DFT results

C4CrTi3 [Cmmm, no. 65] / HSE (remark: doubtful: it includes the strain energy of another functional's geometry) / formation energy from the elements -0.7 eV atom⁻¹
ordered BaLi2SnSe0.5S2.5Te [Cm, no. 8] / GGA-PBEsol / V/N 26 Å³ per atom
Au2Ni2O6Te [C2/m, no. 12], at the lattice parameters of Ag2Ni2TeO6 / HSE / computed VBM–CBM gap 0.0 eV
RbKC2O2 [Cmcm], +1.5% uniaxial strain along [010] / HSE / computed direct gap Eg,dir 3.368 eV / energy relative to the unstrained structure 0.694 meV per atom / uniaxial normal stress (compression negative) 1.039 GPa
Ir2Ta [Fd-3m, no. 227] / r²SCAN / Poisson's ratio (Hill) 0.313 / longitudinal sound speed in the polycrystalline material 5.035 km s⁻¹ / isotropic aggregate VS 2.626 km s⁻¹ / elastic Debye temperature θD 348.3 K
LiS (lithium disulfide) [P63/mmc, no. 194], (0001) in-plane biaxial strain of +1.5% / HSE / lattice constant a 4.022 angstrom / unit cell dimension c 9.556 angstrom / volumetric mass density 1.935 g cm⁻³ / mean nearest-neighbour distance 2.368 angstrom / shortest Li–neighbor distance in the first coordination shell 2.553 angstrom / longest center-to-vertex distance in the Li coordination polyhedron 2.675 angstrom
MoSi2V2 [P4/mbm, no. 127], at the lattice parameters of Ta2MoSi2 / r²SCAN / C33 160.6 GPa / C44 84.76 GPa / Poisson's ratio (Hill) 0.216 / longitudinal sound speed in the polycrystalline material 6.492 km s⁻¹ / isotropic aggregate VS 3.906 km s⁻¹ / elastic Debye temperature θD 519.4 K
CdSe (cadmium selenide) [Fm-3m, no. 225], -0.75% uniaxial deformation along [001] / r²SCAN / electronic density of states near the Fermi level (within about 0.2 eV) 0.172 states/eV per atom / average vF 3.139 10⁵ m/s / energy relative to the unstrained structure 0.483 meV per atom / uniaxial normal stress (compression negative) -0.744 GPa
Co3CuTaTi [R3m, no. 160], +1.6% uniaxial deformation along [0001] / HSE / electronic density of states near the Fermi level (within about 0.2 eV) 0.608 states/eV per atom / energy relative to the unstrained structure 3.125 meV per atom / uniaxial normal stress (compression negative) 4.813 GPa
Cs3F6Sb [R3, no. 146], at the lattice parameters of Rb3SbF6 / HSE / computed VBM–CBM gap 5.9 eV
Hg4S4SnTe [R3m, no. 160] / LDA (remark: doubtful) / electronic density of states near the Fermi level (within about 0.2 eV) 0.268 states/eV per atom
Mg2ZnAl [P63/mmc] / r²SCAN (remark: doubtful) / electronic density of states near the Fermi level (within about 0.2 eV) 0.299 states/eV per atom